Compound & Case & Theory & Remark & Result \\
\hline
oxidation reaction between H2O2(aq) and the silicon-carbon bond of Si(OH)F2-CH3 (cluster representation of a low-permittivity organosilicate) & 3 additional explicit water molecules, 1 M etchant, stepwise oxidation & LC-ωPBE-D3(BJ)/SMD//B3LYP-D4 & this method missed its lab check & overall free-energy barrier ΔG‡ (25 °C, largest climb from the reactants or any earlier minimum) 168.4 kJ/mol; log₁₀(k_TST/s⁻¹) per bond (25 °C, [etchant] = 1 M) -16.7 \\
aqueous cleavage of the Ge-O bond of Ge(GeH3)(OH)2-OGeH3 (a cluster model of germanium's native oxide) by HF with H3O⁺ & associative route in 1 M pre-associated etchant with 3 extra explicit solvent waters & ωB97M-V/SMD//B3LYP-D4 & this method missed its lab check & overall free-energy barrier ΔG‡ (25 °C, largest climb from the reactants or any earlier minimum) 21.5 kJ/mol; base-10 logarithm of the per-bond Eyring rate in s⁻¹ at 25 °C and a pre-associated etchant concentration of 1 mol L⁻¹ 9.0 \\
the aqueous cleavage of the Si-N bond of Si(NH2)F2-N(SiH3)2 (a cluster model of silicon nitride) by OH⁻ with N(CH3)4⁺ & 3 further explicit waters, etchant at 1 mol/L, its parts already together, associative path & r²SCAN-D4/SMD//B3LYP-D4 & this method missed its lab check; ωB97M-V's Si-N barriers are far below those from measured etch rates & overall free-energy barrier ΔG‡ (25 °C, largest climb from the reactants or any earlier minimum) 59.0 kJ/mol; base-10 logarithm of the per-bond Eyring rate in s⁻¹ at 25 °C and a pre-associated etchant concentration of 1 mol L⁻¹ 2.5 \\
splitting of the Si–Si bond of the Si model cluster Si(OH)3-Si(OH)3 on reaction with the HF2⁻ anion under aqueous conditions & with 3 extra explicit water molecules and 1 M etchant, via an associative route & r²SCAN-D4/SMD//B3LYP-D4 & this method missed its lab check & overall free-energy barrier ΔG‡ (25 °C, largest climb from the reactants or any earlier minimum) 78.0 kJ/mol; log₁₀(k_TST/s⁻¹) per bond (25 °C, [etchant] = 1 M) -0.9 \\
the aqueous cleavage of the Ga-O bond of [Ga(OH)3-OSi(OH)3]⁻ (a cluster model of a silicate of Ga) by HF & 3 further explicit waters, etchant at 1 mol/L, an alternative to the lowest path found, a path on which the metal first binds the new group & r²SCAN-D4/SMD//B3LYP-D4 & this method missed its lab check; the metal has fewer neighbors than in many solids, so may react far more easily than its film; the metal may hold too few waters; ωB97M-V's barriers on metals are below measured ones; forms with a further bridge, which can be much lower, were left out & overall free-energy barrier ΔG‡ (25 °C, largest climb from the reactants or any earlier minimum) 46.0 kJ/mol \\
oxidation of the Si–Ge bond in the SiGe cluster model SiF3-Ge(GeH3)3 by HO2⁻ in water & 3 additional explicit water molecules, 1 M etchant, stepwise oxidation & ωB97M-V/SMD//B3LYP-D4 & this method missed its lab check; another path, with a much lower barrier, may be taken instead; ωB97M-V's barriers for Ge and SiGe are far above those from measured etch rates & overall free-energy barrier ΔG‡ (25 °C, largest climb from the reactants or any earlier minimum) 36.6 kJ/mol; log₁₀(k_TST/s⁻¹) per bond (25 °C, [etchant] = 1 M) 6.4 \\
HCl-mediated splitting of the Zr–O bond in the Zr(OSiH3)2(OH)-OSiH3 cluster model of zirconium silicate in aqueous media & 3 extra explicit H2O, [etchant] = 1 M (pre-associated), not the lowest path found, metal first coordinates the incoming group & LC-ωPBE-D3(BJ)/SMD//B3LYP-D4 & this method missed its lab check; the metal has fewer neighbors than in many solids, so may react far more easily than its film; the metal may hold too few waters; ωB97M-V's barriers on metals are below measured ones; forms with a further bridge, which can be much lower, were left out & overall free-energy barrier ΔG‡ (25 °C, largest climb from the reactants or any earlier minimum) 98.7 kJ/mol \\
Ge–O bond cleavage in Ge(OH)3-OGe(OH)3 (a cluster model of GeO2) by OH⁻ in aqueous solution & 1 extra explicit H2O, 1 M etchant, associative mechanism & ωB97M-V/C-PCM//B3LYP-D4 & this method missed its lab check; with so few waters the barrier may be far off & overall free-energy barrier ΔG‡ (25 °C, largest climb from the reactants or any earlier minimum) 39.5 kJ/mol; log₁₀(k_TST/s⁻¹) per bond (25 °C, [etchant] = 1 M) 5.9 \\
Si–C bond cleavage in the low-k organosilicate cluster model Si(OH)2F–CH3 by OH⁻ with N(CH3)4⁺ in aqueous solution & associative route in 1 M pre-associated etchant with 3 extra explicit solvent waters & PBE0-D3(BJ)/SMD//B3LYP-D4 & this method missed its lab check; B3LYP-D4 and ωB97M-V disagree, so the saddle may be misplaced & overall free-energy barrier ΔG‡ (25 °C, largest climb from the reactants or any earlier minimum) 131.5 kJ/mol; base-10 logarithm of the per-bond Eyring rate in s⁻¹ at 25 °C and a pre-associated etchant concentration of 1 mol L⁻¹ -10.2 \\
aqueous cleavage of the Si-Si bond of SiH(NH2)2-SiH3 (a cluster model of silicon-rich nitride) by water & +3 explicit H2O, pure H2O, associative & DLPNO-CCSD(T)/CBS//B3LYP-D4 plus ωB97M-V/SMD solvation & this method missed its lab check & overall free-energy barrier ΔG‡ (25 °C, largest climb from the reactants or any earlier minimum) 85.3 kJ/mol; per-bond log10 TST rate (rate in s⁻¹) in water alone at T = 25 °C -2.1 \\
the aqueous cleavage of the Si-N bond of Si(NH2)2(OH)-N(SiH3)2 (a cluster model of silicon nitride) by HF2⁻ with NH4⁺ & 3 further explicit waters, etchant at 1 mol/L, its parts already together, associative path & LC-ωPBE-D3(BJ)/SMD//B3LYP-D4 & this method missed its lab check; probably overstates the barrier, as another protonated group would leave first; another path, with a much lower barrier, may be taken instead; ωB97M-V's Si-N barriers are far below those from measured etch rates & overall free-energy barrier ΔG‡ (25 °C, largest climb from the reactants or any earlier minimum) 81.4 kJ/mol; base-10 logarithm of the per-bond Eyring rate in s⁻¹ at 25 °C and a pre-associated etchant concentration of 1 mol L⁻¹ -1.5 \\
aqueous-phase scission of the silicon–oxygen bond in Si(OH)3-OSiH3 (a molecular model for SiO2) by H3PO4 & without additional explicit water molecules, etchant 1 mol L⁻¹, associative route & DLPNO-CCSD(T)/CBS//B3LYP-D4 plus ωB97M-V/SMD solvation & this method missed its lab check & overall free-energy barrier ΔG‡ (25 °C, largest climb from the reactants or any earlier minimum) 85.0 kJ/mol; log₁₀(k_TST/s⁻¹) per bond (25 °C, [etchant] = 1 M) -2.1 \\
the aqueous cleavage of the In-O bond of [In(OH)3-OSi(OH)3]⁻ (a cluster model of a silicate of In) by H3PO4 & 3 further explicit waters, etchant at 1 mol/L, an alternative to the lowest path found, a path on which the metal first binds the new group & ωB97M-V/SMD//B3LYP-D4 & this method missed its lab check; a structure keeps a stray imaginary mode; the metal has fewer neighbors than in many solids, so may react far more easily than its film; the metal may hold too few waters; ωB97M-V's barriers on metals are below measured ones; forms with a further bridge, which can be much lower, were left out & overall free-energy barrier ΔG‡ (25 °C, largest climb from the reactants or any earlier minimum) 43.8 kJ/mol \\
the aqueous cleavage of the Si-Si bond of SiH(SiH3)2-SiH3 (a cluster model of silicon) by HF2⁻ & 1 further explicit water, etchant at 1 mol/L, an alternative to the lowest path found, associative path & ωB97M-V/C-PCM//B3LYP-D4 & this method missed its lab check; with so few waters the barrier may be far off & overall free-energy barrier ΔG‡ (25 °C, largest climb from the reactants or any earlier minimum) 119.3 kJ/mol \\
Si-Si bond breaking by HO2⁻ in water via the O-O-preserving pathway for silicon modeled as a Si(SiH3)F2-SiH3 cluster & with 3 extra explicit water molecules and 1 M etchant, via an associative route & LC-ωPBE-D3(BJ)/SMD//B3LYP-D4 & this method missed its lab check; another of the molecules may react from a side branch more easily & overall free-energy barrier ΔG‡ (25 °C, largest climb from the reactants or any earlier minimum) 69.1 kJ/mol; log₁₀(k_TST/s⁻¹) per bond (25 °C, [etchant] = 1 M) 0.7 \\
aqueous-phase scission of the silicon–oxygen bond in Si(OSiH3)F2-OSiH3 (a molecular model for SiO2) by H3PO4 & explicit solvation +1 H₂O, etchant 1 mol·L⁻¹, associative alternative to the lowest path located & ωB97M-V/SMD//B3LYP-D4 & this method missed its lab check & overall free-energy barrier ΔG‡ (25 °C, largest climb from the reactants or any earlier minimum) 62.6 kJ/mol \\
reaction of the silicon oxynitride model cluster Si(NH2)2(OH)-OSiH3 with aqueous H2PO4⁻ to break the Si–O bond & with 3 extra explicit water molecules and 1 M etchant, via an associative route & PBE0-D3(BJ)/SMD//B3LYP-D4 & this method missed its lab check; probably overstates the barrier, as another protonated group would leave first & Gibbs free energy of activation ΔG‡ at 25 °C for the greatest climb from the reactants or any previously reached minimum (whether or not on the path) 62.8 kJ/mol; log₁₀(k_TST/s⁻¹) per bond (25 °C, [etchant] = 1 M) 1.8 \\
Ge–H bond of GeH(SiH3)2–H, a SiGe cluster model, cleaved by OH⁻ with N(CH3)4⁺ in water & direct mechanism with no adduct intermediate, 3 additional explicit waters, preformed etchant complex at 1 mol/L & PBE0-D3(BJ)/SMD//B3LYP-D4 & this method missed its lab check; rough, as its top isn't a saddle; ωB97M-V's barriers for Ge and SiGe are far above those from measured etch rates & overall free-energy barrier ΔG‡ (25 °C, largest climb from the reactants or any earlier minimum) 130.6 kJ/mol; base-10 logarithm of the per-bond Eyring rate in s⁻¹ at 25 °C and a pre-associated etchant concentration of 1 mol L⁻¹ -10.1 \\
the aqueous oxidation of the Zn-Se bond of Zn(OH)(H2O)2-SeH (a cluster model of ZnSe) by H2O2 & 3 further explicit waters, etchant at 1 mol/L, an alternative to the lowest path found, multistep oxidation & r²SCAN-D4/SMD//B3LYP-D4 & this method missed its lab check; rough, as a constrained structure stands in for a saddle; the metal has fewer neighbors than in many solids, so may react far more easily than its film; the metal may hold too few waters; ωB97M-V's barriers on metals are below measured ones & overall free-energy barrier ΔG‡ (25 °C, largest climb from the reactants or any earlier minimum) 61.5 kJ/mol \\
water-induced Si–Si bond scission in the SiF3-SiH2OH cluster model of silicon in aqueous solution & +3 explicit H2O, pure H2O, associative & ωB97M-V/SMD//B3LYP-D4 & this method missed its lab check & overall free-energy barrier ΔG‡ (25 °C, largest climb from the reactants or any earlier minimum) 83.5 kJ/mol; per-bond log10 TST rate (rate in s⁻¹) in water alone at T = 25 °C -1.8 \\
aqueous-phase silicon–nitrogen bond hydrolysis assisted by NH3 in silicon nitride modeled as the Si(NH2)(OH)2-NHSiH3 cluster & associative alternative to the lowest reaction path identified, at 1 M etchant with 3 more explicit waters & r²SCAN-D4/SMD//B3LYP-D4 & this method missed its lab check; ωB97M-V's Si-N barriers are far below those from measured etch rates & overall free-energy barrier ΔG‡ (25 °C, largest climb from the reactants or any earlier minimum) 41.1 kJ/mol \\
reaction of the F⁻ anion with Ge(OH)3–OGe(OH)3 (model compound for GeO2) that cleaves the Ge–O linkage in water & with 4 extra explicit water molecules and 1 M etchant, via an associative route & PBE0-D3(BJ)/SMD//B3LYP-D4 & this method missed its lab check & overall free-energy barrier ΔG‡ (25 °C, largest climb from the reactants or any earlier minimum) 57.6 kJ/mol; log₁₀(k_TST/s⁻¹) per bond (25 °C, [etchant] = 1 M) 2.7 \\
H3PO4-promoted hydrolytic scission of the Si–O bond of SiF2-O in the cyclic cluster SiF2O(SiH2O) modelling strained SiO2, in water & with 3 extra explicit water molecules and 1 M etchant, via an associative route & r²SCAN-D4/SMD//B3LYP-D4 & this method missed its lab check; rough, as its top isn't a saddle & overall free-energy barrier ΔG‡ (25 °C, largest climb from the reactants or any earlier minimum) 25.0 kJ/mol; log₁₀(k_TST/s⁻¹) per bond (25 °C, [etchant] = 1 M) 8.4 \\
the aqueous cleavage of the Zr-O bond of Zr(OH)3-OZr(OH)3 (a cluster model of ZrO2) by H3PO4 & 1 further explicit water, etchant at 1 mol/L, a path on which the metal first binds the new group & LC-ωPBE-D3(BJ)/SMD//B3LYP-D4 & this method missed its lab check; the metal has fewer neighbors than in many solids, so may react far more easily than its film; the metal may hold too few waters; ωB97M-V's barriers on metals are below measured ones; forms with a further bridge, which can be much lower, were left out & Gibbs free energy of activation ΔG‡ at 25 °C for the greatest climb from the reactants or any previously reached minimum (whether or not on the path) 52.4 kJ/mol; log₁₀(k_TST/s⁻¹) per bond (25 °C, [etchant] = 1 M) 3.6 \\